PBE0-D3(BJ) predicts that the gas-phase reaction SnCp2 + H2O → SnCp(OH) + CpH (remark: not checked against measurements; the barrier from the reactants' complex may be much higher) has a ΔS^‡ of the elementary step at 298 K and 1 bar, vs. separated reactants of -161 J/(mol K).
ωB97X-D3(BJ) gives the gas-phase proton-transfer reaction BCl2OH + H2O → BCl(OH)2 + HCl an entropy change from separated reactants to the transition state on the singlet potential energy surface at 298 K and 1 bar of -151.7 J/(mol K) and a ZPE correction to the singlet barrier height measured from the isolated reactants of 0.1 kJ/mol.